Simulation summary

DFT-HSE06 predicts that monoclinic AuSbO<sub>4</sub> [#15] has a calculated least direct gap of 3.83 eV, a calculated band gap with spin-orbit coupling of 3.67 eV and a calculated least direct gap with spin-orbit coupling of 3.71 eV.
r2SCAN+rVV10 gives triclinic C<sub>16</sub>H<sub>12</sub>AgClN<sub>2</sub>O<sub>4</sub>S [#2] a bulk modulus of 14 GPa.
DFT-r2SCAN gives monoclinic La<sub>3</sub>O<sub>7</sub>As [#12] a calculated least direct gap of 4.31 eV.
DFT-r2SCAN predicts that rhombohedral AuPtRh<sub>2</sub>Ba<sub>6</sub> [#146] has an electrons per atom (filled shells, Au 5d) of 9.9 and a band centre from the Fermi level (filled shells, Au 5d) of -4.67 eV.